## monoclinic LaTiO2N (#4)
r2SCAN meta-GGA results
electrons per atom (filled shells, O 2p): 4.9
band centre from the valence band top (filled shells, O 2p): -3.33 eV
electrons per atom (filled shells, N 2p): 4.0
band centre from the valence band top (filled shells, N 2p): -1.93 eV

## tetragonal FeNiRh2 (#123)
r2SCAN meta-GGA results
electrons per atom (filled shells, Fe 3d): 6.5
band centre from the Fermi level (filled shells, Fe 3d): -3.40 eV
electrons per atom (filled shells, Ni 3d): 8.7
band centre from the Fermi level (filled shells, Ni 3d): -1.94 eV
electrons per atom (filled shells, Rh 4d): 8.3
band centre from the Fermi level (filled shells, Rh 4d): -2.73 eV

## rhombohedral Na3La3SnS8 (#166)
r2SCAN+rVV10 results
electrons per atom (filled shells, S 3p): 4.8
band centre from the valence band top (filled shells, S 3p): -1.15 eV

## tetragonal Sr4PtAu (#123)
r2SCAN meta-GGA results
electrons per atom (filled shells, Pt 5d): 9.6
band centre from the Fermi level (filled shells, Pt 5d): -3.05 eV
electrons per atom (filled shells, Au 5d): 9.9
band centre from the Fermi level (filled shells, Au 5d): -4.96 eV

## Ti3Pd2Al2 (R-3m)
r2SCAN meta-GGA results
electrons per atom (filled shells, Ti 3d): 2.9
band centre from the Fermi level (filled shells, Ti 3d): -1.90 eV
electrons per atom (filled shells, Pd 4d): 9.2
band centre from the Fermi level (filled shells, Pd 4d): -4.15 eV
electrons per atom (filled shells, Al 3p): 2.5
band centre from the Fermi level (filled shells, Al 3p): -3.13 eV

## rhombohedral Au3SbTe (#160)
r2SCAN+rVV10 results
electrons per atom (filled shells, Au 5d): 9.7
band centre from the Fermi level (filled shells, Au 5d): -3.41 eV
electrons per atom (filled shells, Sb 5s): 1.7
band centre from the Fermi level (filled shells, Sb 5s): -9.38 eV
electrons per atom (filled shells, Sb 5p): 3.4
band centre from the Fermi level (filled shells, Sb 5p): -3.05 eV

## monoclinic Ti2VMo6 (#12)
r2SCAN meta-GGA results
electrons per atom (filled shells, Ti 3d): 2.8
band centre from the Fermi level (filled shells, Ti 3d): -1.61 eV
electrons per atom (filled shells, V 3d): 3.8
band centre from the Fermi level (filled shells, V 3d): -1.53 eV
electrons per atom (filled shells, Mo 4d): 5.3
band centre from the Fermi level (filled shells, Mo 4d): -2.31 eV

## rhombohedral Na2TlAsCl6 (#146)
r2SCAN+rVV10 results
electrons per atom (filled shells, Cl 3p): 5.5
band centre from the valence band top (filled shells, Cl 3p): -2.29 eV

## orthorhombic Y2InSe (#63)
r2SCAN+rVV10 results
electrons per atom (filled shells, Y 4d): 2.1
band centre from the Fermi level (filled shells, Y 4d): -2.50 eV
electrons per atom (filled shells, In 5s): 1.1
band centre from the Fermi level (filled shells, In 5s): -5.78 eV
electrons per atom (filled shells, In 5p): 2.4
band centre from the Fermi level (filled shells, In 5p): -1.96 eV

## rhombohedral Tl2SrHgBr6 (#146)
r2SCAN+rVV10 results
electrons per atom (filled shells, Tl 6s): 2.0
band centre from the valence band top (filled shells, Tl 6s): -3.15 eV
electrons per atom (filled shells, Tl 6p): 0.8
electrons per atom (filled shells, Hg 5d): 10
band centre from the valence band top (filled shells, Hg 5d): -5.54 eV
electrons per atom (filled shells, Br 4p): 5.6

## orthorhombic LiBa2Si3 (#70)
r2SCAN meta-GGA results
electrons per atom (filled shells, Ba 5p): 6.0
band centre from the valence band top (filled shells, Ba 5p): -13.71 eV
electrons per atom (filled shells, Si 3p): 3.5
band centre from the valence band top (filled shells, Si 3p): -2.29 eV

## triclinic C13H8CuN4O6 (#2)
r2SCAN+rVV10 results
electrons per atom (filled shells, Cu 3d): 9.2
band centre from the valence band top (filled shells, Cu 3d): -2.50 eV
electrons per atom (filled shells, C 2p): 2.4
band centre from the valence band top (filled shells, C 2p): -6.17 eV
electrons per atom (filled shells, O 2p): 4.7
band centre from the valence band top (filled shells, O 2p): -4.18 eV

## monoclinic Pd8In2Sb (#12)
r2SCAN meta-GGA results
electrons per atom (filled shells, Sb 5s): 1.5
band centre from the Fermi level (filled shells, Sb 5s): -10.32 eV
electrons per atom (filled shells, Sb 5p): 3.1
band centre from the Fermi level (filled shells, Sb 5p): -4.60 eV

## monoclinic Au3Al (#12)
r2SCAN meta-GGA results
electrons per atom (filled shells, Au 5d): 9.7
band centre from the Fermi level (filled shells, Au 5d): -5.03 eV
electrons per atom (filled shells, Al 3p): 2.5
band centre from the Fermi level (filled shells, Al 3p): -4.65 eV

## monoclinic C14H11Cl2NO (#9)
r2SCAN+rVV10 results
electrons per atom (filled shells, N 2p): 3.7
band centre from the valence band top (filled shells, N 2p): -5.71 eV
electrons per atom (filled shells, Cl 3p): 5.1
band centre from the valence band top (filled shells, Cl 3p): -3.21 eV

## B2 ScMg (Pm-3m)
r2SCAN meta-GGA results
electrons per atom (filled shells, Sc 3d): 2.1
band centre from the Fermi level (filled shells, Sc 3d): -0.89 eV